Simulation summary

bare W(110), surface W atom (bonded to H and 10 W, and to C of the adsorbate; 0.1 Å above the adsorbate-free surface's top heavy atom) beside intact adsorbed SiMe3(NHSiMe3), coverage 0.88 per nm² by r²SCAN on r²SCAN+rVV10 geometries (remark: at best metastable, as a reacted form is lower) => ground-state QTAIM charge of W 0.07 e, QTAIM charge of W in the presence of the core hole, including the hole's charge -0.51 e